| Crystal | Space group | Functional | Result |
|---|---|---|---|
| Li2BaO(O2) | P4/mmm, tetragonal | r2SCAN | density 4.25 g/cm³; energy above competing phases 134 meV/atom; cohesive energy 4.19 eV/atom |
| ErBi2O4Br | P4/mmm, tetragonal | PBE | density 8.53 g/cm³; energy above competing phases -45 meV/atom |
| cesium heptafluorotungstate(VI) (CsWF7) | R3m, rhombohedral | PBE | density 4.22 g/cm³; energy above competing phases -103 meV/atom; cohesive energy 4.72 eV/atom |
| TlAgF6 | P-1, triclinic | r2SCAN | density 6.78 g/cm³; energy above competing phases 38 meV/atom; cohesive energy 2.82 eV/atom |